{"formula": "orthorhombic MoAu2", "sg": "Immm, No. 71", "xc": "r2SCAN meta-GGA", "ΔEf [eV per atom]": 0.36}